First-principles data

Task: estimate the r2SCAN+rVV10 result for a (10-10) slab of hexagonal Sc3FeGa3Sn2 [P-62m, #189] (6.0 Å thin film).
Answer: density of states N(E) averaged over approximately E_F ± 0.2 eV 0.564 states/eV per atom

Q: What does DFT (PBEsol) give for a (110) slab of tetragonal Ag3CuAl2 [P4mm, #99] (10.7 Å thin film)?
A: The density of states N(E) averaged over approximately E_F ± 0.2 eV is 0.269 states/eV per atom.